First-principles data

We ran r2SCAN on LaAc(BO3)2 (C2/c, #15) and found that its average Bader charge of La is 2.26 e, its average Bader charge of Ac is 2.39 e, its average Bader charge of B is 2.40 e and its average Bader charge of O is -1.57 e.
When PbFe3O(PO4)3 (P21/m, #11) is calculated with r2SCAN+U, the average Bader charge of Pb is 1.56 e, the average Bader charge of Fe is 2.01 e, the average Bader charge of P is 3.88 e and the average Bader charge of O is -1.48 e.
We ran r2SCAN on Rh5Ir4 (I4/mmm, #139) and found that its average Bader charge of Rh is 0.06 e and its average Bader charge of Ir is -0.07 e.
When TaNi6Ga (P-6m2, #187) is calculated with r2SCAN, the average Bader charge of Ta is 1.30 e, the average Bader charge of Ni is -0.30 e and the average Bader charge of Ga is 0.52 e.
When Ca3BiRu4O14 (R-3m, #166) is calculated with r2SCAN, the average Bader charge of Ca is 1.61 e, the average Bader charge of Bi is 2.15 e, the average Bader charge of Ru is 2.06 e and the average Bader charge of O is -1.09 e.
We ran r2SCAN on MoRh2Cu (I4/mmm, #139) and found that its average Bader charge of Mo is 0.99 e, its average Bader charge of Rh is -0.50 e and its average Bader charge of Cu is 0.01 e.
When C11H10Cl2N2O9 (P21212, #18) is calculated with r2SCAN+rVV10, the average Bader charge of C is 0.30 e, the average Bader charge of H is 0.23 e, the average Bader charge of O is -1.06 e, the average Bader charge of N is -1.34 e and the average Bader charge of Cl is 3.30 e.
We ran r2SCAN on Ba2Hg3Sn (Cm, #8) and found that its average Bader charge of Ba is 1.28 e, its average Bader charge of Hg is -0.64 e and its average Bader charge of Sn is -0.65 e.
When MgCdS2 (P4/mmm) is calculated with r2SCAN, the average Bader charge of Mg is 1.71 e, the average Bader charge of Cd is 1.02 e and the average Bader charge of S is -1.37 e.
We ran r2SCAN on LaPt4Zn2Al (R-3m, #166) and found that its average Bader charge of La is 1.66 e, its average Bader charge of Pt is -1.24 e, its average Bader charge of Zn is 0.55 e and its average Bader charge of Al is 2.19 e.
When ScPdAgZn (F-43m, #216) is calculated with r2SCAN, the average Bader charge of Sc is 1.63 e, the average Bader charge of Pd is -1.06 e, the average Bader charge of Ag is -0.67 e and the average Bader charge of Zn is 0.11 e.
When LuNiB4 (Pbam) is calculated with r2SCAN, the average Bader charge of Lu is 1.76 e, the average Bader charge of Ni is 0.23 e and the average Bader charge of B is -0.50 e.
We ran r2SCAN on CaYPd2Si4 (Amm2) and found that its average Bader charge of Ca is 1.40 e, its average Bader charge of Y is 1.74 e, its average Bader charge of Pd is -1.32 e and its average Bader charge of Si is -0.12 e.
When Ru6ZnGa5 (Cmmm) is calculated with r2SCAN, the average Bader charge of Ru is -0.51 e, the average Bader charge of Zn is 0.40 e and the average Bader charge of Ga is 0.54 e.
When RbTlVI6 (P312, #149) is calculated with r2SCAN+U+rVV10, the average Bader charge of Rb is 0.83 e, the average Bader charge of Tl is 0.83 e, the average Bader charge of V is 1.28 e and the average Bader charge of I is -0.49 e.
When Ca2LaCuSe4 (Cmcm, #63) is calculated with r2SCAN+rVV10, the average Bader charge of Ca is 1.48 e, the average Bader charge of La is 1.86 e, the average Bader charge of Cu is 0.32 e and the average Bader charge of Se is -1.28 e.
When C8H4Br3N (P21/c) is calculated with r2SCAN+rVV10, the average Bader charge of C is 0.09 e, the average Bader charge of H is 0.20 e, the average Bader charge of N is -1.33 e and the average Bader charge of Br is -0.07 e.
When ZrTi2Ir3 (P4/mmm) is calculated with r2SCAN, the average Bader charge of Zr is 1.50 e, the average Bader charge of Ti is 1.58 e and the average Bader charge of Ir is -1.55 e.
When Ta5Sb4 (I4/m) is calculated with r2SCAN, the average Bader charge of Ta is 0.63 e and the average Bader charge of Sb is -0.79 e.
We ran r2SCAN+U on Sr3YMn2O8 (Amm2, #38) and found that its average Bader charge of Sr is 1.59 e, its average Bader charge of Y is 2.22 e, its average Bader charge of Mn is 1.88 e and its average Bader charge of O is -1.34 e.
We ran r2SCAN on RuSbO4 (I41md) and found that its average Bader charge of Ru is 1.65 e, its average Bader charge of Sb is 3.01 e and its average Bader charge of O is -1.16 e.
We ran r2SCAN on UGa3 (Pm-3m, #221) and found that its average Bader charge of U is 1.16 e and its average Bader charge of Ga is -0.39 e.
When Cu2SnSe2S (Cmc21, #36) is calculated with r2SCAN, the average Bader charge of Cu is 0.46 e, the average Bader charge of Sn is 1.30 e, the average Bader charge of Se is -0.67 e and the average Bader charge of S is -0.87 e.
When Ta2Co3Ni3 (Pmmm) is calculated with r2SCAN, the average Bader charge of Ta is 1.31 e, the average Bader charge of Co is -0.41 e and the average Bader charge of Ni is -0.46 e.